CsRbCl2 [P-3m1], +2% biaxial strain in the (0001) plane
functional: PBEsol
out-of-plane strain normal to (0001): -1.356 %

Nb2CN [Pmm2], -2% (100) biaxial strain
functional: PBE
theoretical E_gap: 0.00 eV

lithium zirconium iridium boride (Li3Zr2Ir3B) [R3m]
functional: PET-OMat-S (machine-learned potential)
heat of formation: -0.43 eV per atom

LaYAl2O6 [R32], -1.2% biaxial strain in the (0001) plane
functional: PBEsol
remark: without LO-TO splitting
highest phonon wavenumber at q = 0 (without LO–TO splitting): 779 cm^-1